Calculated properties

| crystal | symmetry | functional | remark | E_f [eV atom⁻¹] |
|---|---|---|---|---|
| rhombohedral BiAlO3 | R3c | rSCAN | doubtful: it includes the strain energy of another functional's geometry | -2.3 |